Computed values

Task: estimate the r2SCAN result for Mn2KP2 (space group I4/mmm, #139).
Answer: largest local moment 3.45 μB, volume magnetization μ0M 0.00 T, absolute value of the spin polarization at EF 0.0 % and energy gain of the FM state over the most stable alternative spin configuration -296.6 meV per magnetic atom

Experiment gives NaMnCl3 (R-3) a Néel temperature of 8 K (ilmenite type, optical magnon sidebands).
Q: What does r2SCAN+U+rVV10 fit to orders, Monte Carlo give for sodium manganese trichloride (space group R-3, #148)?
A: The Néel temperature from energy mapping is 10 K.

Q: What does r2SCANh give for Cu2Li4Se3 (space group Imm2, #44)?
A: The calculated bandgap is 2.31 eV.

Q: What does r2SCAN give for iron dioxide (space group P2/c, #13)?
A: The calculated bandgap is 0.00 eV.